Calculated properties

- orthorhombic Ru₂Si₃: rev-vdW-DF2 energy of a P4̄c2 polymorph relative to this structure 0.020 eV/atom